PBE0 run on AgReO4 [I41cd] (remark: doubtful: the cell isn't fully relaxed) finished: calculated energy gap = 5.11 eV
MS-PBEl run on In4SbSe3 [I4/mmm] finished: calculated energy gap = 0.00 eV
HSE06+D3(BJ) run on C3H12AlN [R3m], lattice fixed to that of C3H12GaN finished: calculated energy gap = 6.66 eV
r2SCAN meta-GGA run on RuRh4Ni5 [P3m1] finished: calculated energy gap = 0.00 eV